[r2SCAN meta-GGA] Co-Al compound CoAl₂ (Fm3̄m, #225): density of states within about 0.4 eV of the Fermi energy = 0.578 states/eV per atom
[TM] Zr₃GeSi (C2/m, #12): density of states within about 0.4 eV of the Fermi energy = 0.718 states/eV per atom
[r2SCAN+SOC] Ti2C (I41/amd): density of states within about 0.4 eV of the Fermi energy = 0.482 states/eV per atom
[r2SCAN meta-GGA] LaWB₄ (lanthanum tungsten boride) (Cmmm, #65): density of states within about 0.4 eV of the Fermi energy = 0.093 states/eV per atom